Computed values

magnesium metasilicate post-perovskite was studied in DFT (r2SCAN), where its E_form equals -2.82 eV per atom. In the lab, MgSiO3 (enstatite, Pbca) shows a formation enthalpy of -1548.9 kJ/mol (298 K).

Ba2GeO4 (space group I4/mmm) (-1% uniaxial strain along [001]) was studied in DFT (r2SCAN), where its minimum optical phonon frequency ω_min at the Γ point (imaginary modes negative) equals 105.2 cm⁻¹.

trigonal TiGe3C4 (space group P3m1) was studied in GFN1-xTB (tight binding), where its minimum optical phonon frequency ω_min at the Γ point (imaginary modes negative) equals 86.79 cm⁻¹.

Ga3Al2P2Sb3 (space group R3m) (on the lattice of Ga3Al2P2As3) was studied in MS0, where its calculated electronic band gap equals 0.28 eV.